Calculated properties

We ran PBEsol on HSE06 geometries on an interstitial Os atom in diamond cubic Si (charge 0, spin 1, about Td symmetry, nucleus: Si with 4 Si at 2.32 to 2.39 Å and 1 Os at 2.45 Å, 2.45 Å from the atom with the most spin, mean of 4 alike) and found that its integrated spin magnetization in the atom's Voronoi volume is 0.137 electrons.
When an Y–vacancy defect pair (Y_Hf–V_O) in baddeleyite-type HfO₂ (charge 0, spin 1/2, on the O site with 3 Hf at a mean 2.08 Å, about C1 symmetry, nucleus: Hf with 6 O at 2.03 to 2.22 Å, with the most spin) is calculated with PBEsol on HSE06 geometries, the integrated spin magnetization in the atom's Voronoi volume is 0.278 electrons.
When an interstitial W atom in 4H-SiC [P6₃mc, hexagonal] (4H polytype, charge +1, spin 1/2, about C3v symmetry, nucleus: Si with 4 C at 1.86 to 1.89 Å, 4.93 Å from the atom with the most spin, mean of 3 alike) is calculated with DFT-HSE06, the integrated spin magnetization in the atom's Voronoi volume is 0.003 electrons and the site-projected net spin of p character (PAW sphere) is 0.001 electrons.
When interstitial Pt in beta-Si3N4 [P63/m] (charge -1, spin 1/2, about C3h symmetry, nucleus: Si with 4 N at 1.72 to 1.74 Å, 3.97 Å from the atom with the most spin, mean of 6 alike) is calculated with PBEsol on HSE06 geometries (remark: this charge is never the stable one), the integrated spin magnetization in the atom's Voronoi volume is 0.003 electrons.
When an Ag atom occupying a Si lattice site in low quartz (SiO₂) (charge -2, spin 1/2, about C2 symmetry, nucleus: Si with 4 O at 1.55 to 1.66 Å, 3.34 Å from the atom with the most spin, mean of 2 alike) is calculated with r²SCAN on HSE06 geometries, the integrated spin magnetization in the atom's Voronoi volume is 0.004 electrons.